Simulation summary

r2SCANh gives Mo8 O32 Sn1 Zr3 [No. 5] a formation energy of -2.4 eV per atom.
a search for surface states (r2SCAN) gives Hg3BeSe4 [I-42m] (remark: may differ on a face or cut of like energy) a calculated surface Eg with a semi-local functional of 0.29 eV.
r2SCAN meta-GGA predicts that Al1 Co4 Mn3 (2 1 3) [No. 139] has a specific surface energy of 2.5 J/m2.
r2SCAN meta-GGA predicts that Hf1 Sb1 Ti1 (1 1 0) [No. 139] has a specific surface energy of 1.4 J/m2.
r2SCAN meta-GGA predicts that YMn6Ge6 [P6/mmm] has an atomic volume of 15 Å^3/atom.
r2SCAN meta-GGA predicts that B1 Pd5 (1 0 -2) [No. 14] has a work function Φ of 4.4 eV.
r2SCAN meta-GGA predicts that Mo1 Rh2 (0 1 0) [No. 63] has a specific surface energy of 2.6 J/m2.
DD-RSH-CAM with spin-orbit coupling gives Nb1 O5 V1 [No. 129] a calculated energy by which the lowest direct gap exceeds the band gap with the DD-RSH-CAM functional of 0.00 eV.
r2SCAN meta-GGA predicts that C1 N1 Ti2 [No. 166] has a surface energy weighted by Wulff facet area fractions of 1.57 J/m2, a percentage of total facet area from the dominant form in the equilibrium morphology of 100 %, an ECS flatness of 1, a Wulff shape elongation of 1, a sphericity Ψ of the equilibrium particle shape of 0.81 and an E_f of a 5 nm nanoparticle of -1.356 eV per atom.
r2SCAN meta-GGA gives GdCrO4 zircon a crystallographic density Dx of 5.57 g cm⁻³, an energy above the convex hull of competing phases of -14 meV atom⁻¹ and a cohesive energy Ec of 5.94 eV per atom.
RPA on RPBE's orbitals, for r2SCAN's lowest face predicts that Ge1 O4 Ti1 [No. 65] has a RPA surface energy of 0.86 J/m2.
HSE06 hybrid DFT predicts that PbSnO4 [Cmmm] has a calculated band gap of 1.4 eV.
r2SCAN+rVV10 predicts that Bi2 O1 Sr1 Ti2 [No. 123] has a magnetization M of 0.0 μB per atom.
r2SCAN+rVV10 gives ordered Ba0.75Sr0.25ZrO3 [No. 139] an atomic volume of 15 Å^3/atom.
r2SCAN+rVV10 predicts that Cu1 S1 Sb1 [No. 62] has a crystallographic density Dx of 5.44 g cm⁻³, an energy above the convex hull of competing phases of 49 meV atom⁻¹ and a cohesive energy Ec of 3.53 eV per atom.
r2SCAN meta-GGA gives InGa3N4 [P-43m] a modulus of elasticity in shear of 92 GPa and an elastic modulus of 235 GPa.
r2SCAN meta-GGA predicts that N1 Sc4 [No. 221] (ISPIN = 1) has a crystallographic density Dx of 3.38 g cm⁻³, a cohesive energy Ec of 4.84 eV per atom and a Fermi-level density of states of 1.718 per eV per atom.
r2SCAN+rVV10 gives the (0001) surface of Li3Tm4Te8 [P-3m1] a specific surface energy of 0.4 J/m2.
r2SCAN meta-GGA gives O10 Sn1 Ti4 [No. 65] a magnetization M of 0.0 μB per atom.
r2SCAN meta-GGA predicts that Ni1 Ta1 V1 (0 0 1) [No. 38] (ISPIN = 1) has a specific surface energy of 2.9 J/m2.
r2SCAN+rVV10 predicts that Sr2IrZn [Amm2] has a magnetization M of 0.0 μB per atom.
r2SCAN+rVV10 gives the (211) surface of CdSb2 [I4122] a specific surface energy of 0.5 J/m2.
r2SCAN meta-GGA gives Zr4Zn2O [C2/m] a formation energy of -1.0 eV per atom.
GGA-PBEsol predicts that C2 Cr1 Ti1 [No. 194] has a magnetization M of 0.0 μB per atom.
r2SCAN meta-GGA gives Pd23 Sb12 Ta1 Te12 [No. 146] a crystallographic density Dx of 9.09 g cm⁻³, an energy above the convex hull of competing phases of 42 meV atom⁻¹, a cohesive energy Ec of 3.71 eV per atom and a Fermi-level density of states of 0.43 per eV per atom.
HSE06 hybrid DFT predicts that CuCdAlS3 [C222] has a calculated direct band gap of 2.34 eV, a bandgap calculated with spin–orbit coupling (SOC) of 2.33 eV, a crystallographic density Dx of 3.99 g cm⁻³ and an energy above the convex hull of competing phases of 24 meV atom⁻¹.
r2SCAN meta-GGA gives ScZr5N6 [C2/m] a Wulff shape elongation of 1, an ECS flatness of 1, a surface energy weighted by Wulff facet area fractions of 1.586 J/m2, an E_f of a 5 nm nanoparticle of -1.821 eV per atom and a sphericity Ψ of the equilibrium particle shape of 0.81.
HSE06 hybrid DFT predicts that Cd1 Ga2 Ge1 N4 [No. 121] has a calculated direct band gap of 2.44 eV.
r2SCAN+rVV10 predicts that Bi1 O3 Sc1 (11-20) [No. 161] has a specific surface energy of 1.3 J/m2.
r2SCAN meta-GGA gives Ag2 S3 Si1 Te1 Zn1 [No. 8] a bulk modulus K of 60 GPa.
r2SCAN+rVV10 gives Ag1 K1 Nd2 S4 [No. 63] a formation energy of -1.9 eV per atom.
r2SCAN meta-GGA predicts that the B_i defect in Si11 Y8 [No. 44] has a binding energy of a single interstitial B atom of -0.31 eV, a lattice volume expansion due to a single boron interstitial of -2.6 Å^3 and a net cell magnetic moment change ΔM for one added B atom of 0.00 μB.